Simulation summary

1. TaN (P-6m2, #187), copper diffusion by exchange with a vacancy, on Ta's site, paired with a vacancy of Ta: r²SCAN (remark: this method missed its lab check) Q at fixed vacancy concentration 2.25 eV